Calculated properties

[GGA-PBEsol] AlInS2 [P-1]: bulk modulus B0 = 24 GPa
[TASK] AlAs4In5P2 [P3m1], Ti_In (site 2 of 5), Ti doping level: 20%: total spin moment ms of the cell = 1 μ_B, largest local spin magnetic moment μ_spin = 1.029 μ_B